Simulation summary

1. ordered GeSe0.25S0.75 (P-1, no. 2), As_S defect, ordered-alloy cell, site 2i, Ge coordination number 3, mean interatomic distance to these Ge atoms 2.44 Å: HSE06 As–Se nearest-neighbour bond length for charge +1 2.48 Å, displacement of As from the lattice site in charge state +1 0.62 Å, As–Ge nearest-neighbour bond length for charge 0 2.48 Å, displacement of As from the lattice site in charge state 0 0.19 Å, As–Ge nearest-neighbour bond length for charge -1 2.51 Å, displacement of As from the lattice site in charge state -1 0.21 Å
2. orthorhombic (Pca2_1) Hf0.5Zr0.5O2(001) ferroelectric capacitor with Ti-terminated TiN(111) electrodes at zero bias, 8 cation planes thick, ordered alloy, rock-salt TiN strained to fit the film, abrupt single-domain model, polarization counted from cubic fluorite, with Y in place of all the outermost cations and 1/2 O removed for each outermost cation at its top interface, polarized toward the top interface, planes counted from the interface that the polarization points away from: r2SCAN+rVV10 (remark: not checked against measurements) PDOS of cation plane 7 at the Fermi level 0.018 per eV per cation, PDOS of cation plane 8 at the Fermi level 0.17 per eV per cation